cubic Zn₄TeO₃ (#215)
functional: GGA-PBE
E_mix (ref. ZnTe and ZnO, both F-43m): 253.4 meV per atom